First-principles data

## amorphous mixed oxide of indium, gallium and zinc in the atomic proportions 1:4:1, Ga atom (bonded to 4 O and 1 H; to 5 O without the defect; 1.78 Å from the defect) at an O vacancy holding two H (charge +2; as one H on metal and a hydroxyl; the missing O was bonded to 1 In, 1 Ga and 1 Zn; nearest metals Ga at 2.1 Å, Zn at 2.2 Å, In at 2.7 Å, Ga at 2.8 Å and Zn at 3.1 Å)
DFT-r2SCAN results
remark: such values missed their lab check; a learned potential made the glass
NQCC C_Q for Ga-71: 9.7 MHz
EFG asymmetry parameter η: 0.48

## amorphous In-Ga-Zn oxide (In:Ga:Zn = 10:1:1), Ga atom (bonded to 4 O; to 5 O without the defect; 3.51 Å from the defect) at interstitial H (charge -1; as a hydroxyl; nearest metals Zn at 2.5 Å, In at 2.6 Å, In at 2.8 Å, In at 2.9 Å and In at 3.3 Å)
LAK on r2SCAN geometries results
remark: such values missed their lab check; a learned potential made the glass; it may ionize in a larger cell; metals trap two of the electrons, and in HSE06 such forms are almost never as stable as charge +1
NQCC C_Q for Ga-71: -16.8 MHz

## amorphous ternary oxide containing indium and gallium in a mole ratio of 1 to 2, Ga atom (bonded to 4 O; 2.85 Å from the defect) at an O vacancy holding two H (charge +2; as one H on metal and a hydroxyl; the missing O was bonded to 2 Ga; nearest metals Ga at 1.8 Å, Ga at 2.0 Å, Ga at 2.7 Å, In at 3.3 Å and In at 3.5 Å)
DFT-r2SCAN results
remark: such values missed their lab check; a learned potential made the glass
NQCC C_Q for Ga-71: 21.2 MHz
EFG asymmetry parameter η: 0.84

## amorphous In-Ga oxide (In:Ga = 2:1), Ga atom (bonded to 4 O; 3.34 Å from the defect) at an O vacancy (charge +2; the missing O was bonded to 3 In and 1 Ga; nearest metals In at 2.4 Å, Ga at 2.5 Å, In at 2.5 Å, In at 2.6 Å and Ga at 3.3 Å)
LAK on r2SCAN geometries results
remark: such values missed their lab check; a learned potential made the glass; includes a lasting rearrangement of the glass; the sign means little, as η is near 1
NQCC C_Q for Ga-71: 19.1 MHz

## amorphous ternary oxide containing gallium and zinc in a mole ratio of 1 to 5, Ga atom (bonded to 4 O; 2.96 Å from the defect) at interstitial H (charge -1; as H on metal; nearest metals Zn at 1.6 Å, Ga at 2.6 Å, Zn at 2.7 Å, Zn at 3.0 Å and Ga at 3.0 Å)
DFT-r2SCAN results
remark: such values missed their lab check; a learned potential made the glass; usually not the lowest form at this charge; includes a lasting rearrangement of the glass; the sign means little, as η is near 1
NQCC C_Q for Ga-71: 11.4 MHz
EFG asymmetry parameter η: 0.97

## amorphous ternary oxide containing indium and gallium in a mole ratio of 1 to 5, Ga atom (bonded to 5 O; 3.99 Å from the defect) at an O vacancy holding two H (charge +2; as one H on metal and a hydroxyl; the missing O was bonded to 3 Ga; nearest metals Ga at 1.8 Å, Ga at 2.1 Å, Ga at 2.1 Å, Ga at 3.1 Å and Ga at 3.6 Å)
HSE06 on r2SCAN geometries results
remark: such values missed their lab check; a learned potential made the glass; the sign means little, as η is near 1
NQCC C_Q for Ga-71: -13.1 MHz

## amorphous ternary oxide containing gallium and zinc in a mole ratio of 5 to 1, Ga atom (bonded to 4 O; 3.83 Å from the defect) at interstitial H (charge -1; as a hydroxyl; nearest metals Ga at 2.5 Å, Zn at 2.5 Å, Ga at 2.6 Å, Ga at 2.7 Å and Ga at 2.9 Å)
HSE06 on r2SCAN geometries results
remark: such values missed their lab check; a learned potential made the glass; metals trap two of the electrons
NQCC C_Q for Ga-71: 16.6 MHz

## amorphous In-Ga oxide (In:Ga = 1:1), Ga atom (bonded to 4 O; 2.98 Å from the defect) at an O vacancy with one H 4.3 Å away (charge -1; as H on metal; the missing O was bonded to 1 In and 2 Ga; the metals nearest to the vacant site are Ga at 1.6 Å, Ga at 1.7 Å, In at 1.8 Å, Ga at 2.7 Å and Ga at 4.2 Å)
LAK on r2SCAN geometries results
remark: such values missed their lab check; a learned potential made the glass; metals trap two of the electrons, and in HSE06 such forms are almost never as stable as charge +1
NQCC C_Q for Ga-71: -12.0 MHz

## amorphous In-Ga-Zn oxide (In:Ga:Zn = 2:3:1), Ga atom (bonded to 4 O; 3.26 Å from the defect) at an O vacancy (charge +2; the missing O was bonded to 1 In and 2 Ga; nearest metals In at 1.9 Å, Ga at 2.5 Å, Ga at 2.6 Å, Ga at 3.0 Å and Ga at 3.3 Å)
LAK on r2SCAN geometries results
remark: such values missed their lab check; a learned potential made the glass
NQCC C_Q for Ga-71: 13.7 MHz

## amorphous ternary oxide containing gallium and zinc in a mole ratio of 2 to 1, Ga atom (bonded to 4 O at 1.83 to 1.87 Å), defect-free, melt-quenched sample 7
DFT-r2SCAN results
remark: such values missed their lab check; a learned potential made the glass
NQCC C_Q for Ga-71: -13.0 MHz
EFG asymmetry parameter η: 0.12

## amorphous mixed oxide of indium, gallium and zinc in the atomic proportions 1:1:4, Ga atom (bonded to 4 O; 2.76 Å from the defect) at interstitial H (charge -1; as a hydroxyl; nearest metals Zn at 2.3 Å, Zn at 2.7 Å, Zn at 2.7 Å, Ga at 2.8 Å and In at 2.8 Å)
HSE06 on r2SCAN geometries results
remark: such values missed their lab check; a learned potential made the glass; metals trap two of the electrons, and in HSE06 such forms are almost never as stable as charge +1; includes a lasting rearrangement of the glass; the sign means little, as η is near 1
NQCC C_Q for Ga-71: -6.1 MHz

## amorphous mixed oxide of indium, gallium and zinc in the atomic proportions 1:2:1, Ga atom (bonded to 5 O; 2.77 Å from the defect) (the lower in coupling of 2 such) at interstitial H (charge +1; as a hydroxyl; nearest metals Ga at 2.3 Å, In at 2.6 Å, Ga at 2.8 Å, Ga at 2.8 Å and Ga at 2.9 Å)
DFT-r2SCAN results
remark: such values missed their lab check; a learned potential made the glass
NQCC C_Q for Ga-71: -21.4 MHz
EFG asymmetry parameter η: 0.55

## amorphous In-Ga-Zn oxide (In:Ga:Zn = 1:3:6), Ga atom (bonded to 4 O; 2.90 Å from the defect) at an O vacancy holding one H (charge -1; as H on metal; the missing O was bonded to 1 In, 1 Ga and 2 Zn; nearest metals Zn at 1.9 Å, Zn at 2.0 Å, Ga at 2.0 Å, In at 2.2 Å and Zn at 2.8 Å)
DFT-r2SCAN results
remark: such values missed their lab check; a learned potential made the glass; it may ionize in a larger cell; metals trap two of the electrons, and in HSE06 such forms are almost never as stable as charge +1
NQCC C_Q for Ga-71: 12.7 MHz
EFG asymmetry parameter η: 0.41

## amorphous Ga2O3 (a-Ga2O3), Ga atom (bonded to 4 O; 3.58 Å from the defect) at an O vacancy (charge +2; the missing O was bonded to 3 Ga; nearest metals Ga at 1.6 Å, Ga at 2.0 Å, Ga at 2.1 Å, Ga at 3.6 Å and Ga at 3.6 Å)
LAK on r2SCAN geometries results
remark: such values missed their lab check; a learned potential made the glass; includes a lasting rearrangement of the glass
NQCC C_Q for Ga-71: 10.3 MHz

## amorphous mixed oxide of indium, gallium and zinc in the atomic proportions 3:1:1, Ga atom (bonded to 5 O; to 4 O without the defect; 3.27 Å from the defect) at an O vacancy with one H 3.9 Å away (charge -1; as H on metal; the missing O was bonded to 2 In and 1 Zn; the metals nearest to the vacant site are Ga at 1.1 Å, Zn at 1.8 Å, Zn at 2.0 Å, In at 3.3 Å and Zn at 3.4 Å)
DFT-r2SCAN results
remark: such values missed their lab check; a learned potential made the glass; it may ionize in a larger cell; metals trap two of the electrons, and in HSE06 such forms are almost never as stable as charge +1
NQCC C_Q for Ga-71: 24.7 MHz
EFG asymmetry parameter η: 0.09

## amorphous In-Ga-Zn oxide (In:Ga:Zn = 2:1:2), Ga atom (with a share of the trapped electrons; neighbours O at 1.88, 1.89 and 1.95 Å; nearest metal Zn at 2.46 Å; 1.91 Å from the defect) at an O vacancy (charge 0; the missing O was bonded to 1 Ga and 3 Zn; nearest metals Zn at 1.2 Å, Ga at 1.9 Å, Zn at 2.3 Å, Zn at 2.6 Å and Zn at 3.6 Å)
DFT-r2SCAN results
remark: such values missed their lab check; a learned potential made the glass
NQCC C_Q for Ga-71: 18.5 MHz
EFG asymmetry parameter η: 0.65

## a-InGaZnO4 (cooling rate 3 K/ps), Ga atom (bonded to 4 O; 1.95 Å from the defect) at an O vacancy with one H 4.4 Å away (charge +1; as H on metal; the missing O was bonded to 2 Ga and 1 Zn; the metals nearest to the vacant site are Ga at 1.8 Å, Ga at 2.0 Å, Zn at 2.7 Å, Zn at 2.9 Å and Zn at 3.2 Å)
DFT-r2SCAN results
remark: such values missed their lab check; a learned potential made the glass
NQCC C_Q for Ga-71: 17.5 MHz
EFG asymmetry parameter η: 0.42

## amorphous ternary oxide containing gallium and zinc in a mole ratio of 1 to 1, Ga atom (bonded to 4 O at 1.80 to 1.86 Å), defect-free, melt-quenched sample 5
HSE06 on r2SCAN geometries results
remark: such values missed their lab check; a learned potential made the glass
NQCC C_Q for Ga-71: -10.2 MHz

## amorphous mixed oxide of indium, gallium and zinc in the atomic proportions 2:1:3, Ga atom (bonded to 4 O; 2.97 Å from the defect) at an O vacancy holding one H (charge +1; as H on metal; the missing O was bonded to 2 In and 1 Ga; nearest metals In at 2.1 Å, In at 2.3 Å, Ga at 2.7 Å, Zn at 3.0 Å and Ga at 3.2 Å)
LAK on r2SCAN geometries results
remark: such values missed their lab check; a learned potential made the glass; includes a lasting rearrangement of the glass
NQCC C_Q for Ga-71: 10.5 MHz

## amorphous Ga-Zn oxide (Ga:Zn = 1:2), Ga atom (bonded to 4 O; 3.48 Å from the defect) at an O vacancy with one H 2.8 Å away (charge -1; as H on metal; the missing O was bonded to 3 Ga; the metals nearest to the vacant site are Ga at 1.5 Å, Ga at 1.6 Å, Ga at 2.5 Å, Zn at 3.3 Å and Zn at 3.7 Å)
HSE06 on r2SCAN geometries results
remark: such values missed their lab check; a learned potential made the glass; metals trap two of the electrons, and in HSE06 such forms are almost never as stable as charge +1
NQCC C_Q for Ga-71: 11.7 MHz

## amorphous In-Ga-Zn oxide (In:Ga:Zn = 3:1:2), Ga atom (bonded to 4 O; 3.92 Å from the defect) at an O vacancy (charge 0; the missing O was bonded to 3 In; nearest metals In at 1.9 Å, In at 1.9 Å, In at 2.3 Å, Zn at 3.5 Å and Zn at 3.5 Å)
LAK on r2SCAN geometries results
remark: such values missed their lab check; a learned potential made the glass
NQCC C_Q for Ga-71: 9.8 MHz

## amorphous mixed oxide of indium, gallium and zinc in the atomic proportions 1:3:2, Ga atom (bonded to 4 O at 1.81 to 1.87 Å) (the higher in coupling of 2 such), defect-free, melt-quenched sample 8
DFT-r2SCAN results
remark: such values missed their lab check; a learned potential made the glass
NQCC C_Q for Ga-71: 14.9 MHz
EFG asymmetry parameter η: 0.67

## amorphous mixed oxide of indium, gallium and zinc in the atomic proportions 3:2:1, Ga atom (bonded to 4 O at 1.83 to 1.88 Å) (the lower in coupling of 2 such), defect-free, melt-quenched sample 3
DFT-r2SCAN results
remark: such values missed their lab check; a learned potential made the glass
NQCC C_Q for Ga-71: 15.6 MHz
EFG asymmetry parameter η: 0.41

## amorphous mixed oxide of indium, gallium and zinc in the atomic proportions 2:1:1, Ga atom (bonded to 4 O; to 5 O without the defect; 2.37 Å from the defect) at an O vacancy (charge +2; the missing O was bonded to 3 In and 1 Ga; nearest metals In at 2.2 Å, In at 2.3 Å, Ga at 2.4 Å, In at 2.5 Å and In at 3.3 Å)
HSE06 on r2SCAN geometries results
remark: such values missed their lab check; a learned potential made the glass; the sign means little, as η is near 1
NQCC C_Q for Ga-71: -14.9 MHz

## amorphous In-Ga-Zn oxide (In:Ga:Zn = 4:1:1), Ga atom (bonded to 5 O at 1.91 to 1.99 Å), defect-free, quenched sample 5
HSE06 on r2SCAN geometries results
remark: such values missed their lab check; a learned potential made the glass
NQCC C_Q for Ga-71: 10.1 MHz